1. Sc₃InB₄ [#187]: r²SCAN heat of formation -0.8 eV atom⁻¹
2. P63/mmc Hf2S(10-12) on Fm-3m SrTe(100): r²SCAN+rVV10 with HSE06 band edges (remark: this method failed a lab check: a barrier's change between two metals on one substrate) Ec − EF at the interface 0.0524 eV, EF − Ev at the interface 2.15 eV
3. Fm-3m RbF(100) on Pbam Ca2SnO4(010): r²SCAN+rVV10 work of separation 0.703 J m⁻², shortest film–substrate distance 2.31 Å, dipole-induced potential shift at the interface -1.51 eV
4. amorphous LaTaO4 on GaN: dielectric-dependent PBE0 (remark: a learned potential made the glass) calculated insulator band gap 5.80 eV